First-principles data

EAM (force field) run on Cu2Ti in P6/mmm finished: elastic constant C44 = 24.55 GPa, highest zone-centre vibration of the computed cell = 237.9 cm⁻¹, Poisson's ratio (Hill average) = 0.316, longitudinal speed of sound in a polycrystal = 4.830 km/s, transverse speed of sound in a polycrystal = 2.504 km/s, elastic Debye temperature = 346.0 K
PBEsol run on Ag2LuYTe4 in P-3m1, 1/1 superlattice finished: elastic constant C44 = 22.85 GPa, Poisson's ratio (Hill average) = 0.329, longitudinal speed of sound in a polycrystal = 3.415 km/s, transverse speed of sound in a polycrystal = 1.724 km/s, elastic Debye temperature = 192.0 K
PET-OMat-S (machine-learned potential) run on ScSmAs2 in R-3m finished: elastic constant C44 = 58.44 GPa, highest zone-centre vibration of the computed cell = 242.0 cm⁻¹, Poisson's ratio (Hill average) = 0.251, longitudinal speed of sound in a polycrystal = 4.731 km/s, transverse speed of sound in a polycrystal = 2.726 km/s, elastic Debye temperature = 314.6 K
r2SCAN run on Cu3CoCd2Mg2 in P4/mmm, 2/2 superlattice (remark: doubtful) finished: elastic constant C44 = 69.02 GPa, orbital moment of the most magnetic element = 0.083 μB, Poisson's ratio (Hill average) = 0.287, longitudinal speed of sound in a polycrystal = 4.458 km/s, transverse speed of sound in a polycrystal = 2.437 km/s, elastic Debye temperature = 325.4 K
MACE-MPA-0 (machine-learned potential) run on BiLu2O2 in I4/mmm finished: elastic constant C44 = 19.36 GPa, highest zone-centre vibration of the computed cell = 512.7 cm⁻¹, Poisson's ratio (Hill average) = 0.318, longitudinal speed of sound in a polycrystal = 3.389 km/s, transverse speed of sound in a polycrystal = 1.752 km/s, elastic Debye temperature = 219.0 K
PET-OMat-S (machine-learned potential) run on Zn2RbCsSb2 in P-3m1 finished: elastic constant C44 = 9.77 GPa, highest zone-centre vibration of the computed cell = 183.2 cm⁻¹, Poisson's ratio (Hill average) = 0.208, longitudinal speed of sound in a polycrystal = 3.142 km/s, transverse speed of sound in a polycrystal = 1.907 km/s, elastic Debye temperature = 189.5 K
MACE-MPA-0 (machine-learned potential) run on SnS2 in I-42d finished: elastic constant C44 = 13.93 GPa, Poisson's ratio (Hill average) = 0.211, longitudinal speed of sound in a polycrystal = 2.467 km/s, transverse speed of sound in a polycrystal = 1.493 km/s, elastic Debye temperature = 158.6 K
PET-OMat-S (machine-learned potential) run on Ni2YbAs2 in I4/mmm finished: elastic constant C44 = 39.36 GPa, Poisson's ratio (Hill average) = 0.357, longitudinal speed of sound in a polycrystal = 4.248 km/s, transverse speed of sound in a polycrystal = 2.004 km/s, elastic Debye temperature = 267.5 K
PET-OMat-S (machine-learned potential) run on Al4FeMn in P4/mmm finished: elastic constant C44 = 143.5 GPa, Poisson's ratio (Hill average) = 0.281, longitudinal speed of sound in a polycrystal = 7.098 km/s, transverse speed of sound in a polycrystal = 3.916 km/s, elastic Debye temperature = 551.9 K
MACE-MPA-0 (machine-learned potential) run on Fe3MnZr4 in P4/mmm finished: elastic constant C44 = 43.24 GPa, highest zone-centre vibration of the computed cell = 232.5 cm⁻¹, Poisson's ratio (Hill average) = 0.305, longitudinal speed of sound in a polycrystal = 5.178 km/s, transverse speed of sound in a polycrystal = 2.741 km/s, elastic Debye temperature = 361.1 K
PET-MAD-S 1.6 (machine-learned potential) run on BiIn2Au2 in P-3m1 finished: elastic constant C44 = 13.07 GPa, highest zone-centre vibration of the computed cell = 133.3 cm⁻¹, Poisson's ratio (Hill average) = 0.424, longitudinal speed of sound in a polycrystal = 2.725 km/s, transverse speed of sound in a polycrystal = 0.989 km/s, elastic Debye temperature = 114.6 K
MACE-MPA-0 (machine-learned potential) run on SrSe2Te in P-421m finished: elastic constant C44 = 8.02 GPa, highest zone-centre vibration of the computed cell = 189.6 cm⁻¹, Poisson's ratio (Hill average) = 0.328, longitudinal speed of sound in a polycrystal = 2.915 km/s, transverse speed of sound in a polycrystal = 1.476 km/s, elastic Debye temperature = 160.8 K
PET-OMat-S (machine-learned potential) run on AlCuNiHf in P-3m1 finished: elastic constant C44 = 63.37 GPa, highest zone-centre vibration of the computed cell = 334.6 cm⁻¹, Poisson's ratio (Hill average) = 0.294, longitudinal speed of sound in a polycrystal = 4.973 km/s, transverse speed of sound in a polycrystal = 2.688 km/s, elastic Debye temperature = 363.8 K
MACE-MPA-0 (machine-learned potential) run on AuPtTaMg in P4/mmm, 2/2 superlattice finished: elastic constant C44 = 86.77 GPa, Poisson's ratio (Hill average) = 0.320, longitudinal speed of sound in a polycrystal = 3.801 km/s, transverse speed of sound in a polycrystal = 1.957 km/s, elastic Debye temperature = 254.5 K
MACE-MPA-0 (machine-learned potential) run on GaAlCo2Ir2FeHf in P-4m2, 1/1 superlattice finished: elastic constant C44 = 110.8 GPa, highest zone-centre vibration of the computed cell = 310.1 cm⁻¹, Poisson's ratio (Hill average) = 0.351, longitudinal speed of sound in a polycrystal = 4.945 km/s, transverse speed of sound in a polycrystal = 2.367 km/s, elastic Debye temperature = 329.1 K
PET-OMat-S (machine-learned potential) run on Co3Ir2 in I4/mmm finished: elastic constant C44 = 177.3 GPa, highest zone-centre vibration of the computed cell = 237.6 cm⁻¹, Poisson's ratio (Hill average) = 0.231, longitudinal speed of sound in a polycrystal = 4.925 km/s, transverse speed of sound in a polycrystal = 2.911 km/s, elastic Debye temperature = 415.4 K
PBEsol run on SrCaAg2P2 in P-3m1 finished: elastic constant C44 = 34.89 GPa, highest zone-centre vibration of the computed cell = 264.3 cm⁻¹, Poisson's ratio (Hill average) = 0.251, longitudinal speed of sound in a polycrystal = 4.794 km/s, transverse speed of sound in a polycrystal = 2.764 km/s, elastic Debye temperature = 329.2 K
PET-OMAD-S (machine-learned potential) run on CdMgTeSe in P4/mmm, 1/1 superlattice finished: elastic constant C44 = 24.84 GPa, highest zone-centre vibration of the computed cell = 201.2 cm⁻¹, Poisson's ratio (Hill average) = 0.284, longitudinal speed of sound in a polycrystal = 4.109 km/s, transverse speed of sound in a polycrystal = 2.256 km/s, elastic Debye temperature = 259.5 K
HSE06 run on hexagonal CdSe finished: elastic constant C44 = 13.99 GPa, Poisson's ratio (Hill average) = 0.356, longitudinal speed of sound in a polycrystal = 3.633 km/s, transverse speed of sound in a polycrystal = 1.715 km/s, elastic Debye temperature = 187.0 K; vs expt.: C44 13.4 GPa (hexagonal, single crystal, 298 K), Poisson's ratio 0.37, longitudinal speed of sound 3.63 km/s, transverse speed of sound 1540 m/s (hexagonal, class 6mm, piezoelectrically stiffened shear mode v4D), Debye temperature 181 K
MACE-MPA-0 (machine-learned potential) run on LaRuGe in P4/nmm finished: elastic constant C44 = 25.73 GPa, Poisson's ratio (Hill average) = 0.226, longitudinal speed of sound in a polycrystal = 3.832 km/s, transverse speed of sound in a polycrystal = 2.280 km/s, elastic Debye temperature = 266.5 K
MACE-MPA-0 (machine-learned potential) run on Ni2CoFe in P4/mmm finished: elastic constant C44 = 128.5 GPa, highest zone-centre vibration of the computed cell = 259.7 cm⁻¹, Poisson's ratio (Hill average) = 0.288, longitudinal speed of sound in a polycrystal = 6.192 km/s, transverse speed of sound in a polycrystal = 3.377 km/s, elastic Debye temperature = 500.9 K
MACE-MPA-0 (machine-learned potential) run on Ga2B2P3Sb in P3m1 finished: elastic constant C44 = 0.83 GPa, highest zone-centre vibration of the computed cell = 531.5 cm⁻¹, Poisson's ratio (Hill average) = 0.357
PET-OMat-S (machine-learned potential) run on GaAlFe4Ti2 in P4/mmm, 1/1 superlattice finished: elastic constant C44 = 85.85 GPa, Poisson's ratio (Hill average) = 0.253, longitudinal speed of sound in a polycrystal = 6.211 km/s, transverse speed of sound in a polycrystal = 3.571 km/s, elastic Debye temperature = 508.9 K
PET-OMat-S (machine-learned potential) run on CuZr4As in P4/mcc finished: elastic constant C44 = 56.79 GPa, highest zone-centre vibration of the computed cell = 237.8 cm⁻¹, Poisson's ratio (Hill average) = 0.342, longitudinal speed of sound in a polycrystal = 4.795 km/s, transverse speed of sound in a polycrystal = 2.347 km/s, elastic Debye temperature = 291.3 K